Calculated properties

- GaAl2NAs2 (P3m1): WC formation enthalpy -0.38 eV/atom
- NiSnNb2O8 (C2/m, monoclinic): PBE mass density 4.843 g/cc, average nearest-neighbour interatomic distance 1.881 Å, cell length a 8.902 Å, unit-cell edge length b 5.922 Å, unit-cell edge length c 6.393 Å, angle β between the conventional lattice vectors a and c 91.56 degrees
- indium monosulfide, isolated sheet, +6% biaxial strain in its plane: r²SCAN E_vac − E_VBM 6.30 eV
- ordered MgS0.8Se0.2 (Cm, monoclinic): MACE-MPA-0 (machine-learned potential) G_Hill 18.55 GPa, Hill Young's modulus EH 49.96 GPa, Poisson's ratio νH in the Hill approximation 0.347, longitudinal wave velocity of the polycrystalline aggregate 5.902 km/s, isotropic aggregate VS 2.858 km/s, Debye temperature from elastic constants 331.4 K
- KBaI3 (Pnma, orthorhombic): PBEsol+D3 (remark: doubtful: it includes the strain energy of another functional's geometry) energy relative to the P4/mbm phase -67.54 meV per atom
- ordered W0.25Mo0.75N (P2/m, monoclinic): PET-OMat-S (machine-learned potential) V/N 10.1 Å^3/atom
- AuNiVF6 (P42nm, tetragonal): PBE+U V/N 13.8 Å^3/atom
- NaCuVN2 (P-4m2): PBEsol density of states within about 0.2 eV of the Fermi energy 0.381 states/eV per atom, near-EF spin polarization 22.52 %, largest local magnetic moment (spin contribution) 0.751 μ_B
- Ba2Ti2N3F3 (Cm, monoclinic): PET-MAD-S 1.6 (machine-learned potential) G_Hill 52.24 GPa, Hill Young's modulus EH 128.5 GPa
- Br2Cl3F3 (Cm, monoclinic), +1.5% biaxial strain in the (001) plane: PBE+D3(BJ) cell length a 8.805 Å, unit-cell edge length b 6.729 Å, unit-cell edge length c 6.422 Å, mass density 2.823 g/cc, average nearest-neighbour interatomic distance 2.088 Å, shortest Br nearest-neighbour distance 1.854 Å
- CoNiGeSi (Pm, monoclinic): MACE-MPA-0 (machine-learned potential) (remark: without LO-TO splitting) top zone-centre optical mode 368 cm^-1
- MoS2, sheet: HSE06 E_vac − E_VBM 6.41 eV